## the reaction Ru(acac)2(CO)2* → Ru(acac)2(CO)* + CO* on Ru(0001) precovered with 5.7 NH per nm², 1.59 nm² cell, acac: acetylacetonate
rev-vdW-DF2 results
length of the breaking Ru-C bond in the transition state: 2.67 angstrom
TS imaginary mode frequency with a frozen slab (absolute value): 77 1/cm
Q_ads^TS (Bader, net): -1.31 e
zero-point energy correction to the forward activation energy: -0.01 eV